Compound & Space group & Case & Method & Remark & Result \\
\hline
LiSc$_2$TaO$_6$ & R3 & under biaxial strain of +1.5% in the (0001) plane & G0W0+BSE & - & binding energy of the lowest direct exciton 1.130 eV; energy of the lowest bright exciton 5.167 eV; refractive index at 589 nm with excitons 2.118 \\
CoPtW$_2$P$_4$ & P-3m1 & - & r2SCAN+rVV10 & - & volume 14 Å³/atom \\
Sc$_4$OSe$_3$ & Cmmm & - & r2SCAN meta-GGA & doubtful: the average over energy may be far from the value at the Fermi level itself, and can even change the other way & density of states within about 0.2 eV of the Fermi level 0.411 states/eV per atom \\
Na$_4$BaAs$_2$ & R-3m & - & B3PW91 & - & volume 27 Å³/atom \\